Computed values

Ag$_3$FeSc$_3$RhO$_9$ (P3m1, trigonal) was studied in r²SCAN+U, where its theoretical density equals 5.76 g/cm³ and its energy relative to competing phases equals 26 meV/atom.
Within DFT (r2SCAN), YGa$_2$Ge$_2$ (R$\bar{3}$m, rhombohedral) is found to have a theoretical density of 5.76 g/cm³, an energy relative to competing phases of 29 meV/atom, an E$_{coh}$ of 3.95 eV atom⁻¹ and a DOS at the Fermi level of 0.22 per eV per atom.
Ba$_2$Pt (P$\bar{3}$m1, trigonal) was studied in r²SCAN+rVV10, where its theoretical density equals 5.83 g/cm³, its E$_{coh}$ equals 4.19 eV atom⁻¹ and its DOS at the Fermi level equals 0.441 per eV per atom.
Within DFT-PBE, K$_4$BeP$_2$ (R$\bar{3}$m, rhombohedral) is found to have a theoretical density of 1.65 g/cm³, an energy relative to competing phases of -73 meV/atom and an E$_{coh}$ of 2.42 eV atom⁻¹.